With HSE06, we obtain for interstitial C near the interface of SiO2 on 4H-SiC(1-100) (3.9 Å into the 4H-SiC from interface 1, bonded to 1 C + 2 Si at charge +2, bonded to 1 C + 3 Si at charge -2) (remark: one site in one model; this method missed its lab check) an optical transition level for charge +2 → +1 above E_V of 4H-SiC of 1.42 eV, a reorganization energy in the final charge state, q = +2 → +1 of 0.60 eV, an optical transition level for charge +1 → +2 above E_V of 4H-SiC of 0.24 eV, a reorganization energy in the final charge state, q = +1 → +2 of 0.58 eV and a ΔQ (+2/+1) of 1.4 amu^½ Å.
With r²SCAN, we obtain for a Ga atom (neighbours O at 1.81, 1.90 and 1.94 Å; nearest metal Ga at 3.06 Å; 1.97 Å from the defect) with the most spin in its sphere at an O vacancy (charge +1; the missing O was bonded to 3 Ga; nearest metals Ga at 1.6 Å, Ga at 2.0 Å, Ga at 2.1 Å, Zn at 3.1 Å and Ga at 3.1 Å) in amorphous oxide of Ga and Zn in the atomic ratio 5:1 (remark: not checked against measurements; a learned potential made the glass; this method's Ga and In couplings were 30 to 70% too small in two measured radicals; the isotropic part lacks core polarization; this form is never the stable one in HSE06) a Fermi contact term of the ⁶⁹Ga nucleus of 3205 MHz, a smallest-magnitude ⁶⁹Ga A-tensor principal value of 3131 MHz, a ⁶⁹Ga HFC tensor principal value of intermediate magnitude of 3132 MHz and a principal ⁶⁹Ga hyperfine coupling constant of largest magnitude of 3351 MHz.
With r²SCAN+rVV10, we obtain for the reaction SiMe2(NMe2)2 → SiMe2(NMe2)* + NMe2* (with further changes of bonds; SiMe2(NMe2)2 = bis(dimethylamino)dimethylsilane) on bare C54-TiSi2(001) (1.57 nm² cell) (remark: not checked against measurements; other bonds change too; the slab has a lower form) a reaction energy from the separated reactants to the adsorbed products of -1.82 eV.
With r²SCAN on r²SCAN+rVV10 geometries, we obtain for a surface Rh atom (bonded to H and 9 Rh, and to B of the adsorbate; 0.1 Å above the adsorbate-free surface's top heavy atom; one of 2 alike) beside reacted B2H6 (split into B2H5 (on Rh) and H (on Rh)) on bare Rh(111) surface (coverage 1.01 per nm²) (remark: other products may be lower) a Bader atomic charge q(Rh) in the electronic ground state of -0.01 e and a Bader charge on core-ionised Rh, counting the hole's positive charge of -0.13 e.